DFT results

| compound | symmetry | case | method | remark | result |
|---|---|---|---|---|---|
| Ga2AlB2As5 | Cm | (010) surface plane, 5.6 Å slab | hybrid DFT (HSE06) | - | E_surf 0.8 J m-2 |
| Sr2CuSi2O7 | P-421m | substitutional In on the Cu site (In(Cu)), 1 out of 4 | Hartree-Fock | doubtful | calculated max. energy gap near EF 9.852 eV |
| UIrSi3 | I4mm | substitutional Pt on the Ir site (Pt(Ir)), 1 out of 5 | PBEsol+SOC | doubtful | density of states N(E) averaged over approximately EF ± 0.4 eV 1.236 states/eV per atom; M_tot per cell 7.827 μB; maximum atom-resolved spin moment 1.502 μB; maximum on-site orbital magnetic moment (absolute value) 1.864 μB |
| Ti6GaC | R-3 | substitutional N on the C site (N(C)), 1 out of 4 | DFT (PBEsol) | - | energy of substitution -2.3 eV |